Computed values

crystal; system; theory; mean density of states in a window of roughly ±0.2 eV centred on E_F [states/eV per atom]; spin polarization near the Fermi level [%]; highest spin magnetic moment among all atomic sites [Bohr magnetons]
SnTiZr; slab cut parallel to the (001) plane, approximately 8 Å thick, indexed in the ordered unit cell, with Ga on the outermost Sn sites; PBEsol; 1.218; 0.24; 0.552